Cs<sub>3</sub>K<sub>9</sub>Zn<sub>2</sub>Se<sub>8</sub> in Cm, No. 8 | PBE | average volume per atom 35.6 Å3/atom
AgPt in P4/mmm, No. 123 | PBE | average volume per atom 16.5 Å3/atom